First-principles data

| Compound | Space group | Theory | Result |
|---|---|---|---|
| La4Mn5Si4O22 | C2/m | r2SCAN+U | d ln M/d ln V 0.21; bulk modulus B 140 GPa |
| AgMg2SnSe4 | I-42m | r2SCAN+rVV10 | DOS(EF) 0.31 per eV per atom |
| BaNiGe3 | Cmcm | r²SCAN | rigidity modulus 41.6 GPa; E-modulus 105 GPa; transverse contraction ratio 0.26; ρ_calc 6.71 g/cm3; bulk modulus B 71.1 GPa; AU 0.33 |
| Nb2Ru5Ge | Pbam | r²SCAN | CIELAB lightness L* 81; CIELAB a* -2; colour coordinate b* -3; C* (CIELAB color) 4 |
| C4H5ON2Br | P-1 | r2SCAN+rVV10 | elastic tensor component C45 -0.3 GPa; elastic tensor component C46 2.2 GPa; elastic tensor component C56 -2.0 GPa |
| Ba3Mg4Ga4 | Immm | r²SCAN | Drude plasma energy ħΩ_p 2.36 eV; root-mean-square Fermi velocity 2.96 ×10⁵ m/s; ρλ 29.2 ×10⁻¹⁶ Ω m²; ħω_p,min 1.82 eV; largest principal value of ωp 2.98 eV; product of resistivity and electron mean free path along the most favourable axis 19.4 ×10⁻¹⁶ Ω m² |
| Ca2LaNi2 | C2/c | r²SCAN | elastic tensor component C44 11.8 GPa; elastic tensor component C55 11.9 GPa; elastic tensor component C66 16.3 GPa; elastic tensor component C15 -6.3 GPa; elastic tensor component C25 -9.5 GPa; elastic tensor component C35 -5.2 GPa |
| RbK(OH)Br | P21/m | r2SCAN+rVV10 | average volume per atom 23.9 Å³ per atom |